DFT results

Formula; Symmetry; System; Theory; Remark; Result
diffusion of the pair of substitutional Ta and a vacancy on Ti sites along the (011) twin boundary in C54 TiSi2; -; with a the shortest axis and c the longest; r2SCAN; not checked against measurements; segregation energy from the same defect in bulk TiSi2 (negative if bound) -0.39 eV
YCoGe2; #63; -; r2SCAN + SOC; not checked against measurements; "squared Drude plasma energy (along a) 24.6 eV²; squared Drude plasma energy (along b) 7.62 eV²; squared Drude plasma energy (along c) 31.7 eV²"
Nb6/Ir(111); -; lowest form found, unreacted with the surface; r2SCAN+rVV10; this method missed its lab check; "binding energy per atom against isolated adatoms (positive if bound) -0.33 eV; energy per atom relative to the bulk metal 0.00 eV; binding energy per atom against free atoms (positive if bound) 6.76 eV; energy to split into adsorbed clusters of 4 and 2 atoms 0.03 eV; energy to split into adsorbed clusters of 3 and 3 atoms 0.18 eV"
AlN(10-10) with 1 ML OH atop surface Al and 1 ML H atop surface N (one per site); -; band of the N-H stretch of weakly hydrogen-bonded NH bonded to three Al (one mode per cell) at the reacting site before the step O-H* + HfCl4 → O-HfCl3* + HCl, 0.9 nm² cell; PBEsol; "not checked against measurements; rough, from few k-points"; infrared intensity (per cell, summed over both in-plane directions) 150 km/mol
single F atom inserted into amorphous Ru37Ta37N26; -; in one cell, at the highest saddle of the easiest endless path, with nearby atoms Ta 2.07, Ta 2.13, Ru 2.14, Ru 2.24 Å away, without zero-point energy; r2SCAN; "not checked against measurements; for H in metallic glasses such barriers are mostly above the measured ones; a learned potential made the glass"; "activation energy of permeation (per atom, from F2 gas) 0.26 eV; activation energy of diffusion 2.99 eV"
Cu(111) (clean surface); -; P atom (bonded to 4 O) of intact adsorbed PO(OMe)3, coverage 1.14 per nm²; r2SCAN+rVV10; -; "shortest bond length P-O 1.48 Å; longest bond length P-O 1.58 Å; height above the adsorbate-free surface's top heavy atom 3.2 Å"
zinc-blende boron nitride; -; (H_i–C_B) defect complex, charge -1, spin 1/2, about Cs symmetry, nucleus: B with 4 N at 1.48 to 1.58 Å, 2.8 Å from the atom with the most spin, mean of 2 alike; r2SCAN on HSE06 geometries; this charge is never the stable one; "quadrupole coupling eQVzz/h of ¹¹B -0.91 MHz; net spin on the atom (in its Voronoi cell) 0.008 electrons"
amorphous ternary oxide containing gallium and zinc in a mole ratio of 1 to 5; -; "Zn atom (bonded to 4 O; 3.38 Å from the defect) at interstitial H (charge +1; as a hydroxyl; nearest metals Zn at 2.4 Å, Zn at 2.5 Å, Zn at 2.6 Å, Zn at 2.8 Å and Zn at 2.8 Å)"; r2SCAN; "such values missed their lab check; a learned potential made the glass"; "quadrupole coupling C_Q of ⁶⁷Zn 30.3 MHz; field-gradient asymmetry η 0.15"
AuAl2; Fm-3m; N at a vacancy of Au near Au on Al's site; RPBE + defect scattering theory; "not checked against measurements; spin-orbit coupling would change it"; residual resistivity in the dilute limit 20.2 μΩ cm per at.%
As-vacancy defect near the interface between Al2O3 and In0.5Ga0.5As(110); -; 0.6 Å into the In0.5Ga0.5As from interface 1, the upper (110) face of In0.5Ga0.5As against Al2O3, at a site bonded to 1 Al + 2 Ga + 1 In; HISS; "one site in one model; shallow levels aren't counted; includes a wider rearrangement of the stack"; "stable charge with the Fermi level at the VBM of In0.5Ga0.5As 1 e; stable charge with the Fermi level at the CBM of In0.5Ga0.5As -1 e"
CdTe (cadmium telluride); #216; in biaxial tension in (100), equal strains in the plane, free along its normal; RPBE; -; "mean in-plane true stress (at 0.8% biaxial strain) 0.28 GPa; mean in-plane true stress (at 2% biaxial strain) 0.69 GPa; mean in-plane true stress (at 4% biaxial strain) 1.30 GPa; mean in-plane true stress (at 6% biaxial strain) 1.86 GPa; mean in-plane true stress (at 8% biaxial strain) 2.38 GPa; mean in-plane true stress (at 10% biaxial strain) 2.85 GPa"
F-covered monoclinic HfO2(-111), 18.3 F atoms/nm²; -; etch step *HfF4 + HF(g) → *HfF4-F + H (on 1 O) (HF splitting its H-F bond), at a site where one Hf atom starts bonded to O at 1.96, O at 1.98, O at 2.22, F at 2.01, F at 2.05, F at 2.14, F at 2.34 Å, 1.31 nm² cell; HSE06-D3(BJ)//r2SCAN+rVV10; "not checked against measurements; the surface is metastable, as it has a lower form"; "adsorption energy before reaction (negative if bound) -0.71 eV; reaction energy (from the separated reactants to the product) 0.65 eV"
monoclinic ZrO2; P21/c; Cl on O's site next to Ta on Zr's site, charge 0, spin 1, on the O site with 3 Zr at a mean 2.09 Å, about C1 symmetry, nucleus: Zr with 6 O at 2.03 to 2.26 Å and 1 Cl at 2.61 Å, 3.63 Å from the atom with the most spin; DD-PBE0 on HSE06 geometries; -; net spin on the atom (in its Voronoi cell) 0.010 electrons
vacancy-compensated Eu-doped Pca2₁ Hf0.5Zr0.5O2, Eu on 6.25% of cation sites and vacancies on 1.56% of O sites; -; stress-free, one quasi-random Hf15Zr15Eu2O63 cell, uniform polarization reversal through the tetragonal structure; PBEsol; "the same calculation in r2SCAN+rVV10 missed its lab check; the tetragonal structure is distorted; real films switch at far lower fields"; "intrinsic coercive field from the path's steepest slope (forward) 11.4 MV/cm; intrinsic coercive field from the path's steepest slope (backward) 7.6 MV/cm"
missing O atom near the interface of a GeO2 film on Ge(001); -; 0.9 Å into the amorphous GeO2 from interface 2, at a site bonded to 2 Ge; HISS; "one site in one model; a metastable level in HSE06; the same calculation in HSE06 missed its lab check"; transition level above valence band of Ge (+2/+1) 0.04 eV
Al4Sb3As; #215; Ca_Al, an ordered alloy; r2SCAN+rVV10 with HSE06 band edges; "not converged with the cell's size; spin-orbit coupling matters here, and is left out; this method missed its lab check"; "transition level above valence band (0/-1) 0.30 eV; transition level below conduction band (0/-1) 1.13 eV"